Simulation summary

Task: estimate the HSE06 ΔSCF on r2SCAN geometries result for an O atom (neighbours Ga at 1.84 Å (which has 4 O), In at 2.20 Å (6 O), In at 2.32 Å (6 O), In at 2.40 Å (5 O)) in amorphous In-Ga-Zn-O (In:Ga:Zn = 2:2:1) (pristine structure from quench run 3) (remark: not checked against measurements; a learned potential made the glass).
Answer: ΔE$_{B}$(O 1s) with respect to the pristine-film O average 0.18 eV